Computed values

With DFT (r2SCAN), we obtain for the Σ7 (111) twist grain boundary in fcc Ir a nearest-neighbor Ir-Ir distance (shortest) of 2.55 Å.